Within DD-PBE0 on HSE06 geometries, a vacancy of Si in zinc-blende SiGe (F-43m) (an ordered alloy, charge -1, spin 3/2, about Td symmetry) is found to have a sum of Ge atomic spin populations of 1.92 electrons and a sum of Si atomic spin populations of 1.08 electrons.
The Ge-H pair (Ge_Si–H_i) in diamond cubic Si (q = 0, S = 1/2, approximately C_3v symmetry) was studied in r2SCAN on HSE06 geometries (remark: this charge is never the stable one; probably depends on the cell's size), where its sum of Ge atomic spin populations equals 0.15 electrons, its sum of H atomic spin populations equals 0.06 electrons and its sum of Si atomic spin populations equals 0.79 electrons.
The Ge-N pair (Ge_In–N_O) in bixbyite In2O3 (q = +1, S = 1/2, 6-fold coordinated In site with a mean O–In distance of 2.18 Å, approximate C1 symmetry) was studied in DD-PBE0 on HSE06 geometries (remark: this charge is never the stable one), where its sum of Ge atomic spin populations equals -0.01 electrons, its sum of In atomic spin populations equals 0.00 electrons, its sum of N atomic spin populations equals 0.83 electrons and its sum of O atomic spin populations equals 0.18 electrons.
Within PBEsol on HSE06 geometries, Ge on Si's site next to interstitial H in α-quartz SiO2 (P3221) (charge 0, spin 1/2, about C1 symmetry) (remark: this charge is never the stable one) is found to have a sum of Ge atomic spin populations of 0.50 electrons, a sum of H atomic spin populations of 0.00 electrons, a sum of O atomic spin populations of 0.48 electrons and a sum of Si atomic spin populations of 0.02 electrons.
Within hybrid DFT (HSE06), an O vacancy in rutile GeO2 (net charge +1, spin state S = 1/2, defect symmetry ~C2v) (remark: this charge is never the stable one) is found to have a sum of Ge atomic spin populations of 0.55 electrons and a sum of O atomic spin populations of 0.45 electrons.
A N substitutional in Ge-I (C_3v-like configuration, net charge 0, electron spin 1/2, measured cell parameters) was studied in PBEsol on HSE06 geometries (remark: probably depends on the cell's size; sensitive to the k-mesh), where its sum of Ge atomic spin populations equals 0.93 electrons and its sum of N atomic spin populations equals 0.07 electrons.